DFT results

Formula  Space group  Method  Result
tetragonal InIr2Si2  I4/mmm, no. 139  DFT (r2SCAN)  avg. Bader vol. (Ir) 23.9 Å³; avg. Bader vol. (In) 17.2 Å³; avg. Bader vol. (Si) 7.5 Å³
AlTe  P-3m1  r²SCAN+rVV10  avg. Bader vol. (Al) 11.4 Å³; avg. Bader vol. (Te) 48.0 Å³